Calculated properties

[DFT (r2SCAN)] P42/nmc-phase Hf0.5Zr0.5O2 (tetragonal), +1% biaxial strain relative to the polar phase's (101) plane, lowest-energy orientation for this phase, one Hf16Zr16O64 SQS cell (remark: the same calculation in r2SCAN+rVV10 missed its lab check): energy relative to the polar Pca21 film = 52.0 meV per formula unit
[HSE06 on r2SCAN+rVV10 geometries] antipolar orthorhombic Pbca Hf0.5Zr0.5O2 with an uncompensated oxygen-vacancy concentration of 3.12% of O sites, +2% biaxial strain relative to the polar phase's (111) plane, lowest-energy orientation for this phase, one Hf16Zr16O62 SQS cell (remark: not checked against measurements): energy relative to the polar Pca21 film = -3.2 meV per formula unit
[DFT (r2SCAN)] monoclinic (P21/c) ZrO2 with Be on 3.12% of the cation sites and compensating vacancies on 1.56% of the O sites, clamped to the polar phase's (001) plane at -2% biaxial strain, in its own lowest orientation, one quasi-random Zr31BeO63 cell (remark: not checked against measurements): energy relative to the polar Pca21 film = -57.8 meV per formula unit
[DFT-PBEsol] polar orthorhombic (Pca21) Hf0.5Zr0.5O2 with Y on 12.5% of the cation sites and compensating vacancies on 3.12% of the O sites, +2% biaxial strain relative to the polar phase's (111) plane, lowest-energy orientation for this phase, one Hf14Zr14Y4O62 SQS cell (remark: not checked against measurements; the polar phase is strongly distorted; the best-oriented polar phase is strongly distorted): energy relative to the polar Pca21 film = 0.0 meV per formula unit
[DFT (LDA)] charge-compensated Y-doped tetragonal HfO2 (P42/nmc) with Y on 6.25% of cation sites and vacancies on 1.56% of O sites, -3% biaxial strain relative to the polar phase's (111) plane, lowest-energy orientation for this phase, one Hf30Y2O63 SQS cell (remark: the same calculation in r2SCAN+rVV10 missed its lab check; the tetragonal cell is distorted, and is tetragonal only on average): energy relative to the polar Pca21 film = -25.8 meV per formula unit
[DFT (r2SCAN)] vacancy-compensated Gd-doped HfO2 (monoclinic, P21/c) with 6.25% Gd on cation sites and 1.56% vacancies on O sites, 0% biaxial strain relative to the polar phase's (111) plane, lowest-energy orientation for this phase, one Hf30Gd2O63 SQS cell (remark: not checked against measurements; the monoclinic phase is strongly distorted): energy relative to the polar Pca21 film = 22.1 meV per formula unit
[HSE06 on r2SCAN+rVV10 geometries] N-doped Pca2₁ Hf0.5Zr0.5O2 with N substituting on 3.12% of the anion sublattice and compensating O vacancies on 1.56% of O sites, 0% biaxial strain relative to the polar phase's (111) plane, lowest-energy orientation for this phase, one Hf16Zr16O61N2 SQS cell (remark: not checked against measurements): energy relative to the polar Pca21 film = 0.0 meV per formula unit
[DFT (r2SCAN)] Hf0.5Zr0.5O2 in the orthorhombic Pbcn structure with 12.5% Ti substitution on the cation sublattice, 0% biaxial strain relative to the polar phase's (001) plane, lowest-energy orientation for this phase, one Hf14Zr14Ti4O64 SQS cell (remark: not checked against measurements): energy relative to the polar Pca21 film = 33.8 meV per formula unit
[DFT (r2SCAN)] vacancy-compensated Er-doped HfO2 (monoclinic, P21/c) with 6.25% Er on cation sites and 1.56% vacancies on O sites, +2% biaxial strain relative to the polar phase's (111) plane, lowest-energy orientation for this phase, one Hf30Er2O63 SQS cell (remark: not checked against measurements): energy relative to the polar Pca21 film = -7.1 meV per formula unit
[r2SCAN+rVV10] N-doped Pca2₁ ZrO2 with N substituting on 3.12% of the anion sublattice and compensating O vacancies on 1.56% of O sites, pseudomorphic to the polar phase's (001) plane biaxially strained by 0%, adopting its own minimum-energy orientation, Zr32O61N2 cell (remark: not checked against measurements): energy relative to the polar Pca21 film = 0.0 meV per formula unit
[DFT-PBEsol] polar orthorhombic (Pca21) ZrO2 with La on 6.25% of the cation sites and compensating vacancies on 1.56% of the O sites, -2% biaxial strain relative to the polar phase's (111) plane, lowest-energy orientation for this phase, one Zr30La2O63 SQS cell (remark: not checked against measurements): energy relative to the polar Pca21 film = -0.7 meV per formula unit
[DFT (LDA)] Ca-doped antipolar orthorhombic Pbca HfO2 with 6.25% Ca on the cation sites and 3.12% charge-compensating O vacancies on the O sites, -2% biaxial strain relative to the polar phase's (001) plane, lowest-energy orientation for this phase, one Hf30Ca2O62 SQS cell (remark: not checked against measurements): energy relative to the polar Pca21 film = -50.9 meV per formula unit
[DFT (r2SCAN)] polar orthorhombic (Pca21) ZrO2 with Lu on 6.25% of the cation sites and compensating vacancies on 1.56% of the O sites, +2% biaxial strain relative to the polar phase's (001) plane, lowest-energy orientation for this phase, one Zr30Lu2O63 SQS cell (remark: not checked against measurements): energy relative to the polar Pca21 film = -13.9 meV per formula unit
[DFT (LDA)] polar orthorhombic (Pca21) ZrO2 with Ce on 12.5% of the cation sites, clamped to the polar phase's (001) plane at 0% biaxial strain, in its own lowest orientation, one quasi-random Zr28Ce4O64 cell (remark: not checked against measurements): energy relative to the polar Pca21 film = 0.0 meV per formula unit
[DFT (LDA)] monoclinic ZrO2 (P21/c), lattice-matched to the polar phase's (011) plane under -1% biaxial strain, in its own preferred orientation by energy (remark: not checked against measurements): energy relative to the polar Pca21 film = 23.2 meV per formula unit
[DFT (LDA)] tetragonal polymorph of Hf0.5Zr0.5O2 (P42/nmc) with 6.25% of its cation sites taken by Al and 6.25% by Ta, -2% biaxial strain relative to the polar phase's (001) plane, lowest-energy orientation for this phase, one Hf14Zr14Al2Ta2O64 SQS cell (remark: the same calculation in r2SCAN+rVV10 missed its lab check; the tetragonal cell is distorted, and is tetragonal only on average): energy relative to the polar Pca21 film = 12.7 meV per formula unit
[DFT (r2SCAN)] Y/Ta-codoped HfO2 in the antipolar Pbca phase, 6.25 cation% Y and 6.25 cation% Ta, 0% biaxial strain relative to the polar phase's (001) plane, lowest-energy orientation for this phase, one Hf28Y2Ta2O64 SQS cell (remark: not checked against measurements): energy relative to the polar Pca21 film = -13.4 meV per formula unit
[r2SCAN+rVV10] monoclinic (P21/c) ZrO2 with uncompensated vacancies on 1.56% of the O sites, clamped to the polar phase's (111) plane at 0% biaxial strain, in its own lowest orientation, Zr32O63 cell (remark: not checked against measurements; the monoclinic phase is strongly distorted): energy relative to the polar Pca21 film = 50.0 meV per formula unit